Computed values

[HSE06 ΔSCF on r²SCAN+rVV10 geometries] Al₂O₃ (amorphous, bare surface), F atom (bonded to Al of the surface; accepting an H bond from O) of reacted HF (split into F (on Al) and H (on O)), surface coverage 0.90 nm⁻² (remark: its lab check passed, but had no case like this; one small patch, and a learned potential made the glass; other products may be lower): F 1s core-electron binding energy (CEBE) from the adsorbate-free substrate's vacuum level on a scale anchored to one measured line = 691.19 eV
[RPBE ΔSCF on r²SCAN+rVV10 geometries] clean Mo(110) surface, F atom (bonded to 3 Mo of the surface; one of 3 alike) of reacted ClF3 (split into Cl (on Mo) and 3 × F (on Mo)), surface coverage 0.89 nm⁻² (remark: its lab check passed, but had no case like this; other products may be lower): F 1s binding energy (referenced to the Fermi level, calibrated to one measured line) = 684.59 eV
[HSE06 ΔSCF on r²SCAN+rVV10 geometries] β-Si₃N₄(0001) slab terminated by 6.0 NH₂ and 6.0 NH per square nanometer of surface, F atom (bonded to Si; one of 2 alike) of intact adsorbed SiF2, surface coverage 0.67 nm⁻² (remark: its lab check passed, but had no case like this; at best metastable, as a reacted form is lower): F 1s core-electron binding energy (CEBE) from the adsorbate-free substrate's vacuum level on a scale anchored to one measured line = 689.18 eV
[r²SCAN ΔSCF on r²SCAN+rVV10 geometries] amorphous HfO₂ with 6.7 OH groups/nm², F atom (bonded to C, and to Hf of the surface) of intact adsorbed CHF3, surface coverage 0.84 nm⁻² (remark: its lab check passed, but had no case like this; one small patch, and a learned potential made the glass): F 1s core-electron binding energy (CEBE) from the adsorbate-free substrate's vacuum level on a scale anchored to one measured line = 693.14 eV
[r²SCAN ΔSCF on r²SCAN+rVV10 geometries] bare TiN(100), F atom (bonded to Hf, and to Ti of the surface; one of 4 alike) of intact adsorbed HfF4, coverage 0.86 per nm² (remark: its lab check passed, but had no case like this): F 1s binding energy (referenced to the Fermi level, calibrated to one measured line) = 685.90 eV
[r²SCAN ΔSCF on r²SCAN+rVV10 geometries] NH₂- and H-passivated Si(100)-2×1 (one of each per dimer, NH₂ lining one side of the row and H the other), F atom (bonded to Si of the surface; one of 2 alike) of reacted F2 (split into 2 × F (on Si)), surface coverage 0.85 nm⁻² (remark: other products may be lower): F 1s core-electron binding energy (CEBE) from the adsorbate-free substrate's vacuum level on a scale anchored to one measured line = 689.92 eV
[r²SCAN ΔSCF on r²SCAN+rVV10 geometries] amorphous InGaZnO₄ with 6.9 OH groups/nm², F atom (in F5W; bonded to W; accepting an H bond from O; one of 4 alike) of the adsorbed product of the step O-H* + WF6 → O-WF5* + HF, surface coverage 0.86 nm⁻² (remark: its lab check passed, but had no case like this; one small patch, and a learned potential made the glass; the surface is metastable, as it has a lower form; the product may have lower forms): F 1s core-electron binding energy (CEBE) from the adsorbate-free substrate's vacuum level on a scale anchored to one measured line = 689.96 eV
[r²SCAN ΔSCF on r²SCAN+rVV10 geometries] clean (010) face of orthorhombic NiSi (Pnma, shortest axis b), F atom (bonded to Mo, and to Ni of the surface) of intact adsorbed MoF6, surface coverage 0.89 nm⁻² (remark: its lab check passed, but had no case like this; the thin slab distorts; the surface is metastable, as it has a lower form; partly dissociated, with a bond stretched by over 18%; at best metastable, as a reacted form is lower): F 1s binding energy (referenced to the Fermi level, calibrated to one measured line) = 684.32 eV
[PBEsol ΔSCF on r²SCAN+rVV10 geometries] α-quartz SiO2(0001) with 9.7 F per nm², surface F atom (bonded to Si; level with the surface's top heavy atom; one of 7 alike) (remark: its lab check passed, but had no case like this): binding energy Eb of the fluorine 1s level with respect to the vacuum level on a scale anchored to one measured peak = 693.37 eV
[PBEsol ΔSCF on r²SCAN+rVV10 geometries] monoclinic ZrO₂ (1̄11) surface after fluorination (18.0 × 10¹⁴ F atoms/cm²), surface F atom (bonded to 2 Zr; 0.9 Å below the surface's top heavy atom; one of 9 alike) (remark: its lab check passed, but had no case like this; the surface is metastable, as it has a lower form): binding energy Eb of the fluorine 1s level with respect to the vacuum level on a scale anchored to one measured peak = 691.76 eV
[PBEsol ΔSCF on r²SCAN+rVV10 geometries] Ru(0001), with a quarter layer of O in hcp hollows (2×2), F atom (bonded to C; one of 6 alike) of intact adsorbed hexafluoroacetylacetone (enol), coverage 0.99 per nm² (remark: its lab check passed, but had no case like this): F 1s binding energy (referenced to the Fermi level, calibrated to one measured line) = 687.23 eV
[r²SCAN ΔSCF on r²SCAN+rVV10 geometries] AlN(0001) with a 3:4 ratio of adsorbed F to top-layer Al, surface F atom (bonded to Al; 0.2 Å below the adsorbate-free surface's top heavy atom) beside reacted HCl (split into Cl (on Al) and H (on F)), surface coverage 1.00 nm⁻² (remark: its lab check passed, but had no case like this; the slab has an unscreened polarization field; the slab's own field lowers the top's lines by roughly 0.55 eV against the substrate's; other products may be lower): F 1s core-electron binding energy (CEBE) from the adsorbate-free substrate's vacuum level on a scale anchored to one measured line = 690.84 eV
[RPBE ΔSCF on r²SCAN+rVV10 geometries] Ir(111) with a quarter monolayer of O adsorbed at fcc hollows in a (2×2) pattern, F atom (bonded to Ir of the surface) of adsorbed atomic F, surface coverage 0.98 nm⁻² (remark: its lab check passed, but had no case like this): F 1s binding energy (referenced to the Fermi level, calibrated to one measured line) = 681.96 eV